Simulation summary

## B2 RuAl (Pm-3m)
r2SCAN results
ω_max: 359 cm⁻¹
average phonon frequency ⟨ω⟩: 239 cm⁻¹
Debye temperature from the mean phonon frequency: 459 K
maximum phonon gap width Δω_max: 66 cm⁻¹
zero-point energy: 44.5 meV atom⁻¹
cV(298 K): 0.345 J/g·K

## Sr2Zr7O16 (R-3)
r2SCAN results
highest LO frequency of the IR-active modes: 731 cm⁻¹

## Sr2YFe2AlO7 (Ima2)
r²SCAN+U results
net spin moment: 0.00 Bohr magnetons per atom

## CaCrO(AsO4) (C2/c)
r²SCAN+U results
per-axis rms displacement of Ca atoms from equilibrium at 298 K: 0.096 Å
per-axis rms displacement of Cr atoms from equilibrium at 298 K: 0.062 Å
per-axis rms displacement of As atoms from equilibrium at 298 K: 0.062 Å
per-axis rms displacement of O atoms from equilibrium at 298 K: 0.085 Å